First-principles data

CH₂(a) → CH(a) + H(a) on NiSi(111)-Ni/Si by r2SCAN+rVV10//rev-vdW-DF2 (remark: not checked against measurements) -> reaction energy with each species adsorbed separately -0.02 eV
reaction Ir(Me-amd)(CO)2* → Ir(CO)2* + Me-amd* on Si-terminated IrSi(011) (axes b < a < c), Me-amd: N,N'-dimethylacetamidinate by rev-vdW-DF2 (remark: this method puts whole depositions too far uphill) -> reaction energy with each species adsorbed separately -0.89 eV
a-SiO₂ slab with 4.1 surface OH per nm², reaction O-H* + MoCl5 → O-MoCl4* + HCl at a full inhibitor layer of methanesulfonic acid (bound by MeSO3H + OH* → CH3SO3* + H2O; 3.4 per nm²), cell footprint 1.45 nm² by r2SCAN+rVV10 (remark: not checked against measurements; one patch of a glass that a learned potential made; the slab has a lower form) -> reaction energy before product desorption, relative to the separated reactants 1.61 eV, reaction energy from the separated reactants to the separated products 1.13 eV
Rh(211): Si₂* → 2 Si* by RPBE//rev-vdW-DF2 (remark: not checked against measurements; an adsorbate's atoms are at most weakly bonded to each other) -> reaction energy with each species adsorbed separately -0.23 eV
CH₂(a) → CH(a) + H(a) on TiN(100)-N/Ti by RPBE//rev-vdW-DF2 (remark: not checked against measurements) -> reaction energy with each species adsorbed separately 0.76 eV
reaction Ti(CH3)Cp2* → TiCp2* + CH3* on Al-terminated Al3Ti(110) by r2SCAN+rVV10//rev-vdW-DF2 (remark: this method puts whole depositions too far uphill; a bond is so stretched that an adsorbate may be little more than its pieces) -> reaction energy with each species adsorbed separately 0.21 eV
SiH₃OCH(CH₂N(CH₃)₂)(CH₃)(a) fragmentation to SiH₂OCH(CH₂N(CH₃)₂)(CH₃)(a) + H(a) on (111)-oriented NiSi₂ with a terminating layer of Si by r2SCAN+rVV10//rev-vdW-DF2 (remark: not checked against measurements) -> reaction energy with each species adsorbed separately -1.10 eV
the reaction cyclo[CH(SiH2)CHCHCHCH]* → (Cp)* + SiH2* on Si-terminated PtSi(011) (axes b < a < c) by r2SCAN+rVV10//rev-vdW-DF2 (remark: not checked against measurements) -> reaction energy with each species adsorbed separately 0.49 eV